DFT results

HSE06-D3(BJ) on r2SCAN+rVV10 geometries gives one Ne atom on free-standing graphene with a six-atom hole (one ring) (in its physisorption well) a size of the largest atomic moment that opposes the main one (in its PAW sphere) of 0.58 μB and a size of the largest atomic moment (in its PAW sphere) of 0.58 μB.
HSE06-D3(BJ) on r2SCAN+rVV10 geometries predicts that atomic krypton (one atom) on free-standing perfect graphene (at the transition state for passing through) (remark: bonds of the sheet break open) has a size of the largest atomic moment that opposes the main one (in its PAW sphere) of 0.22 μB and a size of the largest atomic moment (in its PAW sphere) of 0.53 μB.
RPBE-D3(0) on r2SCAN+rVV10 geometries gives one He atom on free-standing graphene with a six-atom hole (one ring) (in its physisorption well) a size of the largest atomic moment that opposes the main one (in its PAW sphere) of 0.52 μB and a size of the largest atomic moment (in its PAW sphere) of 0.52 μB.
RPBE-D3(0) on r2SCAN+rVV10 geometries predicts that one H2 molecule on free-standing graphene with a six-atom hole (one ring) (dissociated and chemisorbed) (remark: one such state, which may not be the lowest) has a size of the largest atomic moment that opposes the main one (in its PAW sphere) of 0.52 μB and a size of the largest atomic moment (in its PAW sphere) of 0.52 μB.